Computed values

| compound | space group | system | lab value | functional | remark | result |
|---|---|---|---|---|---|---|
| Ga2AlAs3(110) surface | Cmc21 | t_film = 11.8 Å | - | PBEsol | - | calculated electronic band gap 1.23 eV |
| LiIO3 | P63 | N substituting for O, 5.56% N | - | PBE+D3(BJ) | - | net spin magnetization integrated over the cell 1 Bohr magnetons; maximum spin magnetic moment on a single atom 0.868 Bohr magnetons |
| ZrTe2 | P-3m1 | under -0.75% of biaxial strain in the (0001) plane | - | r2SCAN | - | average DOS within approximately ±0.4 eV of the Fermi level 0.293 states/eV per atom |
| MnFe3 | C2/m | - | - | PET-OMat-S (machine-learned potential) | - | lowest Γ-point phonon frequency excluding acoustic modes (imaginary reported as negative) 119.5 cm⁻¹ |
| MgZn5S6 | P3m1 | - | - | PBE | - | a 3.874 Å; length of lattice vector c 19.04 Å |
| HfWN2 | P-6m2 | - | - | PET-OMAD-S (machine-learned potential) | - | lowest Γ-point phonon frequency excluding acoustic modes (imaginary reported as negative) 122.7 cm⁻¹ |
| In2GaTe2Se(11-20) surface | P3m1 | t_film = 4.2 Å | - | r2SCAN | - | surface energy γ 0.17 J/m^2 |
| RuNbO4 | Cmmm | - | - | SevenNet-0 (machine-learned potential) | - | compression modulus 219 GPa |
| TaW2 | - | thin film exposing the (10-10) face, ≈8-Å-thick layer, film plane {211} in the underlying cubic frame | - | LDA (VWN) | - | average DOS within approximately ±0.2 eV of the Fermi level 0.998 states/eV per atom |
| Zr3TeS2 | R32 | - | - | PBE | doubtful: differences from other cells or methods may come from unequal k-meshes, smearings or other settings | compression modulus 116 GPa |
| Sr2ZrTiO6(100) surface | I4/m | t_film = 11.2 Å | - | PBEsol | - | E_vac − E_VBM 6.18 eV |
| NbSb2 | C2/m | (110) surface, 6.7 Å film | - | PBEsol | - | nearest-neighbor distance averaged over all atoms 2.813 Å; geometric slab thickness excluding atomic radii 5.657 Å; shortest interatomic distance 2.806 Å |
| KAgTe | P4/nmm | (100) surface, 14.2 Å film | - | PBEsol | - | nearest-neighbor distance averaged over all atoms 2.972 Å; geometric slab thickness excluding atomic radii 12.10 Å; shortest interatomic distance 2.737 Å |
| HfNbN2(11-20) surface | P-6m2 | t_film = 9.1 Å | - | PBE | - | nearest-neighbor distance averaged over all atoms 2.147 Å; geometric slab thickness excluding atomic radii 7.644 Å; shortest interatomic distance 2.031 Å |
| rock-salt CaTe(001) surface | - | t_film = 12.6 Å | - | PW91 | - | calculated E_g^dir 1.669 eV |
| AlSb(110) surface | F-43m | t_film = 8.8 Å | bulk AlSb (zincblende, F-43m): band gap = 1.63 eV | MS2 | - | calculated electronic band gap 1.04 eV |
| NbWSe4 | P-3m1 | substitutional As on the Se site (site 4 of 4), 1-in-24 replacement | - | PBE+D3(BJ) | - | average DOS within approximately ±0.4 eV of the Fermi level 0.417 states/eV per atom |
| Zr2HfSiO8 | Cmmm | - | - | PBEsol | - | calculated largest energy gap near the Fermi level 2.387 eV; calculated energy gap between occupied and unoccupied states 2.387 eV |
| ZnIn2Te2Se2 | Fmm2 | - | - | PBE+D3(BJ) | - | V/N 30.6 A^3/atom |
| Ga3PAsSb | P3m1 | substitutional Sn on the Sb site, 1-in-4 replacement | - | PBEsol | doubtful: the moment doesn't fit the electron count, so bands are partly filled on this k-mesh | net spin magnetization integrated over the cell 0.567 Bohr magnetons; maximum spin magnetic moment on a single atom 0.101 Bohr magnetons |
| BN | Fmm2 | sheet, 3 layers | - | rev-vdW-DF2 | - | cleavage energy 0.37 J/m^2 |
| ordered Ge1.5Si1.5N4 | Imm2 | neutral N vacancy (site 1 of 4), 28 atoms/cell | - | AM05 | - | calculated largest energy gap near the Fermi level 0.735 eV; calculated energy gap between occupied and unoccupied states 0.000 eV |
| Ti2N2FBr | - | neutral N vacancy (site 2 of 2) in a sheet, 24 atoms/cell | - | PBEsol | doubtful | electron work function 5.39 eV |
| Sc2AlN3(10-10) surface | P-3m1 | t_film = 8.1 Å | - | PBE | - | surface energy γ 2.87 J/m^2 |